Simulation summary

Ga3MnV12 (No. 47) by r2SCAN + SOC → Mn orbital moment for magnetization along the a axis 0.005 μB, local orbital moment on Mn for spin quantisation along the c axis 0.005 μB
TcCs2I6 (No. 225) by r2SCAN + SOC → local orbital moment on Tc for spin quantisation along the c axis 0.100 μB, Tc orbital moment for magnetization along the a axis 0.100 μB